Computed values

hexagonal LiBaBi (P6₃/mmc)
functional: PBEsol
Debye temperature (elastic): 200.8 K

BAlN2 (P3m1)
functional: PBEsol
Debye temperature (elastic): 1078 K

wurtzite BP, at 4 gigapascals
functional: PBEsol
Debye temperature (elastic): 1079 K
observed: BP (F-43m) at ambient pressure: Debye temperature 985 K

ZrTaCN (P4/mmm)
functional: PBEsol
Debye temperature (elastic): 619.1 K

trigonal NiRuAl (P3m1)
functional: PBEsol
Debye temperature (elastic): 485.7 K

tetragonal WIr₂Ti (P4/mmm)
functional: PBEsol
Debye temperature (elastic): 365.4 K

cubic KAg₃Br₄ (Pm-3m)
functional: PET-OMAD-S (machine-learned potential)
Debye temperature (elastic): 157.9 K

monoclinic GaAl₂PSb₂ (Cm)
functional: PET-MAD-S 1.6 (machine-learned potential)
Debye temperature (elastic): 317.6 K